slab model of the orthorhombic Pca21 Hf0.5Zr0.5O2 (100) surface (free-standing, 6 cation layers), spontaneous polarization along c, alternate-plane Hf/Zr ordering, 1×2 surface cell, unterminated, 1 Mg_Hf and 1 V_O in a 51 Å² cell, dopants in the central cation layers by r²SCAN on r²SCAN+rVV10 geometries (remark: not checked against measurements; the doped film is only metastable; includes a rearrangement of a face; its sign can depend on which middle layer the dopants took) → doping-induced change in the work function difference between faces (initially higher vacuum-level face minus initially lower) -0.26 eV
slab model of the orthorhombic Pca21 Hf0.5Zr0.5O2 (001) surface (free-standing, 6 cation layers), polar axis c, Hf and Zr in alternate planes, 1×2 cell, with 2 × (OH⁻ added on the positive face and H⁺ added on the negative face), doped with 1 La for Hf and 1 F for O per 53 Å² cell, dopants in the outermost cation layer at the polarization's positive face by r²SCAN+rVV10 (remark: not checked against measurements; sensitive to the arrangement of H) → change in vacuum-level offset upon doping (positive-polarization face minus negative-polarization face) 0.11 eV
slab model of the monoclinic ZrO2 (-111) surface (P21/c, free-standing, 6 cation layers), each face with 2 H2O taken up, 2 Gd-for-Zr substitution plus 1 O vacancy per 44 Å² cell, dopants at the surface by r²SCAN on r²SCAN+rVV10 geometries (remark: not checked against measurements; sensitive to the arrangement of H) → vacuum-level offset of the doped film minus that of the undoped film (dopant-side face relative to the opposite face) -1.48 eV
slab model of the orthorhombic Pca21 HfO2 (111) surface (free-standing, 6 cation layers), polar axis c, with 1 × (OH⁻ added on the positive face and H⁺ added on the negative face), doped with 1 Ti for Hf per 45 Å² cell, dopants in the middle layers by r²SCAN+rVV10 (remark: not checked against measurements; sensitive to the arrangement of H; its sign can depend on which middle layer the dopants took) → change in vacuum-level offset upon doping (positive-polarization face minus negative-polarization face) -0.06 eV